Al6 In1 P4 Sb3 (No. 8) by r2SCAN+rVV10 (remark: doubtful) => harmonic mean of the directional hole effective masses 0.353 mₑ
MgLi2SnSe3Te (Cm) by PBEsol (remark: doubtful: two programs disagree under PBEsol) => harmonic mean of the directional hole effective masses 0.483 mₑ
Ag4 Ge1 S6 Si1 (No. 8) by PET-MAD-S 1.6 (machine-learned potential) => enthalpy of formation -0.4 eV atom⁻¹
GaSF (P3m1) by PET-MAD-S 1.6+D3(BJ) (machine-learned potential) => average volume per atom 19 Å3/atom
Ir3 Ti1 (No. 166) by PBEsol+DMFT => maximum long-time d-shell magnetic moment in the paramagnetic phase 0.043 μB, largest instantaneous d-shell moment m_inst 1.565 μB, ratio of the quasiparticle effective mass to the band mass 1.015
thortveitite (Sc2Si2O7) (No. 12), -2.4% (001) biaxial strain by r²SCAN => static dielectric constant ε_0 10
Lu1 O6 Sc3 (No. 146) by MACE-MPA-0 (machine-learned potential) => single-crystal elastic constant C44 84.83 GPa, ν_VRH 0.285, polycrystalline longitudinal elastic wave velocity v_l 7.073 km s⁻¹, aggregate shear-wave velocity V_S 3.880 km s⁻¹, θ_D from elastic constants 557.2 K
Co2 Fe1 Ga1 (No. 225), (001)-plane biaxial strain: +2.4%, cell clamped out of plane by PET-OMat-S (machine-learned potential) (remark: without LO-TO splitting) => highest Γ-point phonon frequency 228 cm-1